PET-MAD corrected by r2SCAN, by classical dynamics predicts that Cu7Se4 (space group I4_1/amd, no. 141) (element: Cu, temperature: 600, vacancies: 0) has a log Cu tracer diffusivity (or upper bound) in the defect-free crystal at 600 K of -5.05 log₁₀ of cm²/s and a Cu diffusion activation energy Ea (pristine crystal, MD with a DFT-corrected MLIP) of 0.20 eV.